{"formula": "Si(100)-(2×1), with one NH2 and one H on each dimer, and every NH2 on the same side of the row", "case": "band of the N-C stretch of CH3 bonded to N (mixed with the C-C stretch of CH3 bonded to C; N-C stretch of CH2 bonded to C and N; 2 modes per cell) at the reacting site after the step N-H* + Hf(NEtMe)4 → N-Hf(NEtMe)3* + HNEtMe, 1.2 nm² cell", "xc": "rev-vdW-DF2", "remark": "the product may have lower forms", "intensity-weighted mean harmonic frequency [1/cm]": 974}
{"formula": "gas-phase ligand exchange TiH(N(CH3)2)2Cl + SiH4 → TiH2(N(CH3)2)2 + SiH3Cl", "xc": "transition-state theory with Eckart tunneling on ωB97M-V//ωB97X-D3(BJ)", "remark": "not checked against measurements; a lower saddle may exist; one step's saddle wasn't found in DFT", "log10 of the high-pressure-limit rate constant (cm³ molecule⁻¹ s⁻¹) at 100 °C": -31.3, "log10 of the high-pressure-limit rate constant (cm³ molecule⁻¹ s⁻¹) at 200 °C": -27.6, "log10 of the high-pressure-limit rate constant (cm³ molecule⁻¹ s⁻¹) at 300 °C": -25.2, "log10 of the high-pressure-limit rate constant (cm³ molecule⁻¹ s⁻¹) at 400 °C": -23.5}
{"formula": "bulk InSb (F-43m) in which 1.56% of the indium sites are occupied by magnesium (impurity density 2.3×10²⁰ cm⁻³)", "case": "neutral dopants in a periodic supercell, lattice constants fixed at the undoped r2SCAN+rVV10 values, without SOC", "xc": "LAK on r²SCAN geometries", "remark": "the same calculation in HSE06 missed its lab check", "calculated doped-minus-undoped band gap difference using the host-like band edges [eV]": 0.023}
{"formula": "amorphous In-Ga mixed oxide with a molar In-to-Ga ratio of 2:1", "case": "O atom (neighbours Ga at 1.91 Å (which has 4 O), In at 2.12 Å (5 O), In at 2.21 Å (5 O), In at 2.31 Å (6 O); 2.32 Å from the defect) at an O vacancy (charge 0; the missing O was bonded to 4 In; nearest metals In at 1.7 Å, In at 1.9 Å, In at 2.3 Å, In at 2.4 Å and Ga at 3.5 Å)", "xc": "LAK on r²SCAN geometries", "remark": "such values missed their lab check; a learned potential made the glass; it may ionize in a larger cell", "C_Q(¹⁷O) [MHz]": 2.43, "asymmetry parameter η of the electric field gradient tensor": 0.26}
{"formula": "solid Fe(C14H16) (C14H16 has SMILES CC(CCc1ccc[cH-]1)c1ccc[cH-]1)", "case": "molecular crystal, sp. gr. P21/c, Z(primitive) = 4", "xc": "r²SCAN+rVV10//rev-vdW-DF2", "remark": "the same calculation in rev-vdW-DF2 missed its lab check on differences between like compounds; melting and decomposition are ignored", "vapour pressure at 25 °C expressed as log₁₀(p/Pa)": -1.7, "vapour pressure at 75 °C expressed as log₁₀(p/Pa)": 0.9, "vapour pressure at 125 °C expressed as log₁₀(p/Pa)": 2.7, "sublimation point at 1 Torr [K]": 381}
{"formula": "amorphous In-Ga oxide (In:Ga = 1:1)", "case": "O atom (bonded to 2 In and 1 Ga; to 3 In and 1 Ga without the defect; 3.72 Å from the defect) at an O vacancy (charge +2; the missing O was bonded to 3 In and 1 Ga; nearest metals In at 2.0 Å, In at 2.1 Å, Ga at 2.3 Å, In at 2.5 Å and Ga at 3.3 Å)", "xc": "r²SCAN", "remark": "such values missed their lab check; a learned potential made the glass", "C_Q(¹⁷O) [MHz]": 5.82, "asymmetry parameter η of the electric field gradient tensor": 0.33}
{"formula": "amorphous Ga-Zn mixed oxide with a molar Ga-to-Zn ratio of 1:2", "case": "Ga atom (bonded to 4 O; 3.67 Å from the defect) at an O vacancy holding one H (charge -1; as H on metal; the missing O was bonded to 3 Ga; nearest metals Ga at 1.5 Å, Ga at 1.9 Å, Ga at 2.0 Å, Zn at 2.5 Å and Zn at 3.4 Å)", "xc": "HSE06 on r²SCAN geometries", "remark": "such values missed their lab check; a learned potential made the glass; it may ionize in a larger cell; metals trap two of the electrons, and in HSE06 such forms are almost never as stable as charge +1; the sign means little, as η is near 1", "C_Q(⁷¹Ga) [MHz]": -8.3}
{"formula": "amorphous In-Zn mixed oxide with a molar In-to-Zn ratio of 2:1", "case": "O atom (neighbours Zn at 1.98 Å (which has 4 O), In at 2.15 Å (5 O), In at 2.21 Å (6 O), In at 2.22 Å (5 O)), pristine, quenched model 8", "xc": "r²SCAN ΔSCF", "remark": "not checked against measurements; a learned potential made the glass", "O 1s chemical shift in binding energy, referenced to the average of all O sites in the defect-free film [eV]": 0.02}
{"formula": "bilayer of GaSe-type GaInTe2 (Te-Ga-In-Te from the bottom) sliding from AbbA BccB to AbbA CaaC stacking", "case": "sites labeled bottom to top, uppercase for anions and lowercase for cations", "xc": "rev-vdW-DF2", "remark": "not checked against measurements", "a (constrained to the monolayer lattice constant aML) [angstrom]": 4.205, "Δ(V_vac,top − V_vac,bottom) [mV]": 92.8, "switchable P_2D (half the absolute change in vertical dipole per area) [pC/m]": 0.411}
{"formula": "*H2O → *OH + *H on CH2CHCH2*-precovered Ir(211), 1.8 CH2CHCH2* nm⁻²", "case": "surface cell area 1.09 nm²", "xc": "harmonic transition-state theory on rev-vdW-DF2", "remark": "this method missed its lab check on clean surfaces' barriers", "decadic logarithm of the forward rate coefficient in s⁻¹ at 200 °C": 9.2, "decadic logarithm of the forward rate coefficient in s⁻¹ at 300 °C": 9.8, "decadic logarithm of the forward rate coefficient in s⁻¹ at 400 °C": 10.2, "lg(k_rev/s⁻¹) at 300 °C, site-normalised, unit coverages": 3.0}
{"formula": "hydroxylated α-Al2O3(1-102), with 4.1 terminal OH and 4.1 bridging OH per nm², after replacing 8.2 OH per nm² by F", "case": "1.22 nm² surface cell", "xc": "r²SCAN+rVV10", "remark": "a rebuilt layer, which a real surface needn't reach; the starting surface has a lower form", "mean Bader charge before the modification, lifted surface Al bonded to 3 F of the added atoms [e]": 2.58, "mean Bader charge after the modification, lifted surface Al bonded to 3 F of the added atoms [e]": 2.61, "d_avg of uncleaved aluminum–oxygen back bonds before the surface is modified (surface Al subsequently raised and coordinated by 3 added F) [angstrom]": 1.932, "mean d(Al–O) of intact back bonds after modification (lifted surface Al bearing 3 added F) [angstrom]": 1.737}
{"formula": "clean (111) surface of platinum", "case": "C atom (in C2H5; bonded to 2 H and C, and to Pt of the surface) of the adsorbed product of the step ZnEt2 → ZnEt* + Et*, areal coverage of 0.94 per square nanometer", "xc": "RPBE ΔSCF on r²SCAN+rVV10 geometries", "remark": "its lab check passed, but had no case like this; the program warned about the relaxation's electronic state; the product may have lower forms", "C 1s core-level binding energy (CLBE, Fermi-level reference, aligned to one measured peak) [eV]": 283.20}
{"formula": "hydroxylated (-111) surface of monoclinic ZrO2 with 4.5 bridging OH groups per nm²", "case": "Cl atom (in Cl2Hf; bonded to Hf, and to Zr of the surface) of the adsorbed product of the step O-H* + O-HfCl3* → (O)2HfCl2* + HCl (earlier: HfCl4 binds at O-H and loses Cl as HCl), areal coverage of 0.75 per square nanometer", "xc": "r²SCAN ΔSCF on r²SCAN+rVV10 geometries", "remark": "not checked against measurements; the product may have lower forms", "ΔBE(Cl 2p3/2) vs. Cl bonded to Hf in HfCl4(g) [eV]": -2.92, "Cl 2p3/2 BE shift, initial-state part (reference: Cl bonded to Hf in gas-phase HfCl4) [eV]": -1.70, "final-state contribution to the Cl 2p3/2 core-level shift relative to Cl bonded to Hf in gas-phase HfCl4 [eV]": -1.22}
{"formula": "gas-phase dissociative ionization e⁻ + ZrPh(OMe)3 → ZrPh(OMe)2⁺ (rearranged) + OCH3 + 2 e⁻", "xc": "PBE0-D3(BJ)//ωB97X-D3(BJ)", "remark": "not checked against measurements", "thermodynamic energy threshold E_thr at 0 K [eV]": 10.45}
{"formula": "BAs", "sg": "F-43m", "case": "pure shear stress on the (111) plane in the [1-10] direction", "xc": "r²SCAN", "volume strain εV under 21% applied shear strain [%]": 0.0, "volume strain εV under 24.5% applied shear strain [%]": -0.2, "volume strain εV under 28% applied shear strain [%]": -0.4, "volume strain εV under 31.5% applied shear strain [%]": -0.6, "volume strain εV under 35% applied shear strain [%]": -0.7, "volume strain εV under 38.5% applied shear strain [%]": -0.4}
{"formula": "gaseous Ti(NMe2)3(SMe)", "case": "name: tris(dimethylamido)(methanethiolato)titanium", "xc": "PBE0-D3(BJ)//ωB97X-D3(BJ)", "remark": "not checked against measurements", "vertical ionization potential [eV]": 7.38, "adiabatic IP [eV]": 6.95, "adiabatic electron affinity EA_ad [eV]": 0.73, "negative-ion vertical detachment energy [eV]": 1.22}
{"formula": "wurtzite ZnO", "sg": "P63mc", "case": "vanadium dopant on a Zn site, orientation-averaged, defect charge +1, spin moment 2 μB, concentration 1·10²⁰ cm⁻³, neglecting scattering by free electrons and holes", "xc": "r²SCAN + T-matrix and Boltzmann transport", "remark": "this method missed its lab check on dopants that give free carriers; the defect's scattering is probably a little low; leaves out scattering by the defect's spin or reorientation", "thermal conductivity (lattice part, 200 K) [W m-1 K-1]": 71.6, "thermal conductivity (lattice part, 400 K) [W m-1 K-1]": 30.9, "thermal conductivity (lattice part, 600 K) [W m-1 K-1]": 18.9}
{"formula": "(110) face of bare tantalum", "case": "ordered monolayer of the thiol C11H25NS (R-SH → RS* + ½ H2, R = 11-aminoundecyl), 5.21 molecules/nm², 2 per cell", "xc": "rev-vdW-DF2", "remark": "this kind of calculation missed its lab check; such tilts were far too large", "tail tilt ⟨θ⟩ from the surface normal [°]": 28}
{"formula": "rearranged form of bare monoclinic HfO2(001), then modified (O replaced by 2 Br: 0.9 per nm²)", "case": "recoil ejection of Br from the surface, kick along the outward normal to the Br atom, which has 1 Br-Hf bond to the surface and is outermost, 1.06 nm² cell at 0 K", "xc": "PBEsol on r²SCAN geometries", "remark": "not checked against measurements", "energy required to fully detach neutral Br without re-optimisation of any atomic positions [eV]": 5.13}
{"formula": "an O vacancy near the interface of HfO2 on Ge(001)", "case": "1.1 Å into the amorphous HfO2 from interface 2, the lower (001) face of Ge against HfO2, at a site bonded to 1 Ge + 1 Hf, Fermi level at the VBM of Ge, against O2 molecules", "xc": "HSE06", "remark": "one site in one model; not checked against measurements", "E_f (q = -1) [eV]": 4.84, "E_f (q = -2) [eV]": 6.23}
{"formula": "(111) face of bare nickel", "case": "ordered monolayer of the phosphonic acid C8H19O3P (R-PO(OH)2 → RPO3* + H2, R = octyl), 3.85 molecules/nm², 1 per cell", "xc": "rev-vdW-DF2", "remark": "not checked against measurements", "ΔE_rxn per molecule (vs uncoated surface + gas, negative if favourable) [eV]": -0.97, "ΔE_rxn per unit area (vs uncoated surface + gas, negative if exothermic) [eV/nm²]": -3.7, "bare-substrate work function [eV]": 5.37}
{"formula": "HfZrO4", "sg": "Pc", "case": "H interstitial neighboring a W dopant on a Hf site, polar orthorhombic phase, Hf and Zr in alternate (001) planes, charge +1, spin 1, about C1 symmetry, nucleus: O with 1 W at 2.07 Å, 2 Zr at 2.14 to 2.26 Å and 1 Hf at 2.24 Å, 2.07 Å from the atom with the most spin", "xc": "HSE06", "a_iso(¹⁷O) [MHz]": 0.23, "anisotropic part b of the ¹⁷O hyperfine interaction (A∥ = a_iso + 2b) [MHz]": 2.83, "¹⁷O quadrupolar coupling constant CQ [MHz]": -2.49, "ηQ": 0.45, "spin-up minus spin-down electron count in the atom's Voronoi cell [electrons]": 0.065, "local p-channel spin population (PAW-sphere projection) [electrons]": 0.019}
{"formula": "4H-SiC", "sg": "P63mc", "case": "C vacancy defect neighboring a F dopant on a C site, kk configuration on C sites, total magnetic moment 1 μ_B for q = 0 and 0 μ_B for q = -1", "xc": "HISS", "remark": "such values missed their lab check", "ΔE_rel at q = 0, initial geometry q = -1 [eV]": 0.81, "ΔE_rel at q = -1, initial geometry q = 0 [eV]": 0.67}
{"formula": "Cl-covered buckled-dimer Si0.5Ge0.5(100)-p(2×2) (1.6 Cl per nm², starting from the bare surface)", "case": "reaction HCl(g) → Cl(surface) + 1/2 H2(g), 1.23 nm² surface cell", "xc": "rev-vdW-DF2//r²SCAN+rVV10", "remark": "r2SCAN+rVV10 missed its lab check on metals; one random arrangement of the alloy", "average reaction energy from zero to this coverage [eV]": -1.47}
{"formula": "clean (111) surface of aluminum", "case": "surface Al atom (bonded to 8 Al, and to N of the adsorbate; level with the adsorbate-free surface's top heavy atom; one of 2 alike) beside the adsorbed product of the step N2H4 → NHNH2* + H* (N2H4 dissociates at a bond to H), areal coverage of 0.91 per square nanometer", "xc": "PBEsol ΔSCF on r²SCAN+rVV10 geometries", "remark": "its lab check passed, but had no case like this; the product may have lower forms", "Al 2p3/2 core-level binding energy (CLBE, Fermi-level reference, aligned to one measured peak) [eV]": 73.02, "binding energy offset of the aluminum 2p3/2 photoemission peak from the substrate's own peak [eV]": 0.37}
{"formula": "diamond-cubic Ge", "sg": "Fd-3m", "case": "Bi on Ge's site next to a vacancy of Ge, at the measured lattice, charge 0, spin 1/2, about Cs symmetry, nucleus: Ge with 4 Ge at 2.45 to 2.46 Å, 4.18 Å from the atom with the most spin, mean of 2 alike", "xc": "r²SCAN on HSE06 geometries", "remark": "probably depends on the cell's size; sensitive to the k-mesh", "spin-up minus spin-down electron count in the atom's Voronoi cell [electrons]": 0.029}
{"formula": "Cu substituting for Al at the coincidence interface of NiAl(110) with Ta-terminated WC-type TaN(0001)", "case": "one solute atom per 1.51 nm², matched at 13:20 surface cells, rotated by 16.1°, TaN strained by 1.5% and -0.6%", "xc": "RPBE", "remark": "not checked against measurements; an idealized interface, with no sites tried inside the TaN", "min E_seg vs. substitutional solute in bulk NiAl (E_seg < 0: segregation favored) [eV]": -0.47}
{"formula": "amorphous Ga-Zn mixed oxide with a molar Ga-to-Zn ratio of 5:1", "case": "12 O atoms (those within 4 Å of the defect) at an O vacancy (charge +2; the missing O was bonded to 2 Ga and 1 Zn; nearest metals Ga at 2.0 Å, Ga at 2.1 Å, Zn at 2.5 Å, Ga at 3.6 Å and Zn at 3.7 Å)", "xc": "r²SCAN", "remark": "not checked against measurements; a learned potential made the glass; without the cell's charged background, about 0.2 eV higher per unit of positive charge", "site-averaged initial-state O 1s CLBE shift relative to the same sites without the defect [eV]": 0.37}
{"formula": "gaseous As(CF3)3", "case": "name: tris(trifluoromethyl)arsine", "xc": "binary-encounter-Bethe (BEB) theory on G0W0 levels//ωB97X-D3(BJ)", "remark": "not checked against measurements", "electron-impact ionization rate constant (Maxwellian EEDF, Te = 2 eV) [m³/s]": 7.8e-17, "electron-impact ionization rate constant (Maxwellian EEDF, Te = 3 eV) [m³/s]": 9.8e-16, "electron-impact ionization rate constant (Maxwellian EEDF, Te = 5 eV) [m³/s]": 9.7e-15, "electron-impact ionization rate constant (Maxwellian EEDF, Te = 10 eV) [m³/s]": 7.4e-14}
{"formula": "monoclinic Ga2O3", "case": "vanadium dopant on a Ga site, most favourable atomic arrangement for each defect charge", "xc": "r²SCAN", "remark": "its two charges lie on unlike sites or axes; not checked against measurements", "E(+1/+2) - E_VBM [eV]": 1.35, "pressure coefficient of the (+2/+1) transition level relative to the valence band maximum [meV/GPa]": -16, "pressure coefficient of the depth of the (+2/+1) charge transition level below the conduction band edge [meV/GPa]": 61}
{"formula": "Mo2C", "sg": "Pbcn", "case": "diffusion of interstitial B, in the direction of most rapid transport, [001]", "xc": "r²SCAN+rVV10 + harmonic transition-state theory on rescaled r²SCAN geometries and vibrations", "remark": "not checked against measurements; one saddle of the network is mostly a move of host atoms, with an assumed prefactor; most of the impurity would be trapped at vacancies, so a measured diffusivity would be lower", "log10 of the diffusion coefficient in m²/s at 100 °C": -35.8, "log10 of the diffusion coefficient in m²/s at 400 °C": -22.5, "log10 of the diffusion coefficient in m²/s at 800 °C": -16.3, "effective activation energy of diffusivity, −kB d(ln D)/d(1/T), at 400 °C [eV]": 2.22, "log₁₀[D₀/(m² s⁻¹)] at 400 °C": -5.9}
{"formula": "Hf-substituted α-Ga2O3 (R-3c) ([Hf] = 2.6×10²¹ cm⁻³, 6.25% of Ga sites)", "case": "non-SOC calculation, ordered array of neutral impurities, host at its undoped r2SCAN lattice constants", "xc": "r²SCAN", "remark": "the same calculation in HSE06 missed its lab check", "Drude effective mass of the dopant-free host with as many conduction electrons, modelled with rigid bands [m_e]": 0.538, "unscreened free-carrier plasma energy from rigid filling of the undoped host's conduction bands to the same electron concentration [eV]": 2.58}